Simulation summary

At the r²SCAN level, a tetragonal Ni3Sb(100) slab (I4/mmm, tetragonal) (film 5.5 angstroms in thickness) shows a N(E) within ~0.2 eV of E_F of 1.290 states/eV per atom.

At the HISS level, a monoclinic CuP4(010) slab (P2_1/c, monoclinic) (film 9.7 angstroms in thickness) (remark: doubtful) shows a N(E) within ~0.2 eV of E_F of 0.262 states/eV per atom.

According to HSEsol, the (11-20) surface of ScCu4P2 (R-3m) (5.9 Å film) has a N(E) within ~0.2 eV of E_F of 0.326 states/eV per atom.

According to HSE06, Heusler NdCu2In has a N(E) within ~0.2 eV of E_F of 0.262 states/eV per atom, a spin polarization near the Fermi level of -8.75 % and a maximum site-projected spin moment of 2.997 μ_B.

According to HSE06, the (11-20) surface of Mo3RuCo2Si3 (P3m1) (3.9 Å film) has a N(E) within ~0.2 eV of E_F of 0.483 states/eV per atom.

At the HSE06 level, rhombohedral Sr2NiGe (R3m, rhombohedral) shows a N(E) within ~0.2 eV of E_F of 0.607 states/eV per atom and a mean Fermi speed of 3.334 10⁵ m/s.

According to BLYP, MgScRhZn (F-43m) has a N(E) within ~0.2 eV of E_F of 0.622 states/eV per atom and a mean Fermi speed of 5.712 10⁵ m/s.

According to mBEEF, a tetragonal SrPdAl3(100) slab (I4mm, tetragonal) (film 6.5 angstroms in thickness) (remark: doubtful) has a N(E) within ~0.2 eV of E_F of 0.467 states/eV per atom.

At the r²SCAN level, a (001) slab of NbV6Mo2 (slab thickness of about 9 Å, indexed in the ordered cell, V atoms nearest the surface replaced with Ta) shows a N(E) within ~0.2 eV of E_F of 1.266 states/eV per atom.

At the PBEsol level, an orthorhombic Mg3IrCu(110) slab (Cmcm, orthorhombic) (film 8.6 angstroms in thickness) (remark: doubtful) shows a N(E) within ~0.2 eV of E_F of 0.378 states/eV per atom.

At the BEEF-vdW level, Co5GeSi4 (P4/m) shows a N(E) within ~0.2 eV of E_F of 0.663 states/eV per atom.

At the HISS level, a hexagonal ZrAuIn(11-20) slab (P6_3mc, hexagonal) (film 6.9 angstroms in thickness) shows a N(E) within ~0.2 eV of E_F of 0.650 states/eV per atom.

According to HLE17, a hexagonal Ag2PdSn(11-20) slab (P-6m2, hexagonal) (film 4.5 angstroms in thickness) (remark: doubtful) has a N(E) within ~0.2 eV of E_F of 0.457 states/eV per atom.

According to LDA, a tetragonal CoAgAl2(100) slab (I-4m2, tetragonal) (film 11.0 angstroms in thickness) has a N(E) within ~0.2 eV of E_F of 0.376 states/eV per atom.

At the r²SCAN level, a tetragonal PtAg3(100) slab (I4/mmm, tetragonal) (film 6.1 angstroms in thickness) shows a N(E) within ~0.2 eV of E_F of 0.304 states/eV per atom.

At the HSE06 level, the (010) surface of TiMo8 (C2/m) (4.4 Å film) shows a N(E) within ~0.2 eV of E_F of 0.727 states/eV per atom.

According to WC, an orthorhombic In2BiTe(001) slab (Cmcm, orthorhombic) (film 9.2 angstroms in thickness) has a N(E) within ~0.2 eV of E_F of 0.360 states/eV per atom.

According to HISS, Nb4Rh (R-3m) has a N(E) within ~0.2 eV of E_F of 0.523 states/eV per atom.

According to r²SCAN, the (001) surface of Pd6Au3In2Sb (Immm) (19.3 Å film) has a N(E) within ~0.2 eV of E_F of 0.439 states/eV per atom.

At the PBEsol level, W8Ru (I4/mmm) shows a N(E) within ~0.2 eV of E_F of 0.804 states/eV per atom, a Voigt–Reuss–Hill shear modulus of 136.3 GPa, a VRH-averaged elastic modulus E of 358.2 GPa, an elastic constant C11 of 504.8 GPa, an elastic constant C12 of 219.3 GPa and an elastic constant C13 of 234.2 GPa.

At the PBEsol level, a tetragonal V2Ir3Zn(110) slab (P4/mmm, tetragonal) (film 7.9 angstroms in thickness) shows a N(E) within ~0.2 eV of E_F of 0.995 states/eV per atom.

At the PBEsol level, a hexagonal RhAl3(11-20) slab (P6_3/mmc, hexagonal) (film 8.5 angstroms in thickness) shows a N(E) within ~0.2 eV of E_F of 0.333 states/eV per atom.

According to BLYP, monoclinic Pd2GeSi (P2_1, monoclinic) has a N(E) within ~0.2 eV of E_F of 0.286 states/eV per atom.

At the HSE06 level, a tetragonal Ta2NbGa2(100) slab (P4/mbm, tetragonal) (film 6.8 angstroms in thickness) shows a N(E) within ~0.2 eV of E_F of 0.598 states/eV per atom.